Calculated properties

formula	system	method	remark	Mo-F bond length in the transition state (breaking bond) [Å]	ν_imag of the transition state (magnitude, slab frozen) [cm⁻¹]	net adsorbate charge at the transition state from Bader analysis [e]	zero-point vibrational energy correction to the forward reaction barrier [eV]
formation of Mo* and F* from MoF* on the Mo(110) surface with C preadsorbed at an areal density of 8.9 nm⁻²	in-plane cell area 1.12 nm²	rev-vdW-DF2	the layer has a lower arrangement that the search missed; the barrier may be too high, as the path starts above the reactants' lowest state; the surface itself rearranges; the layer rearranges into a higher form than its reference, and a lower one may exist; may include a further rebuilding of the surface; the barrier may be too low, as DFT didn't follow the whole path	3.02	47	0.06	-0.02